Calculated properties

Calculations on KNdP4O12 [P21] with HSE06 (remark: 4f levels left out) yield a theoretical min. direct gap of 7.42 eV.
With HSE06, we obtain for C13H10BrClN2PdS [P-1] a theoretical min. direct gap of 2.33 eV and a theoretical fundamental gap including spin–orbit effects of 2.30 eV.
With r2SCAN, we obtain for BaBiF7 [P21/c] a theoretical min. direct gap of 2.93 eV and a theoretical fundamental gap including spin–orbit effects of 2.97 eV.
With HSE06, we obtain for cadmium rhodium fluoride (CdRhF6) [R-3, #148] a theoretical min. direct gap of 2.23 eV.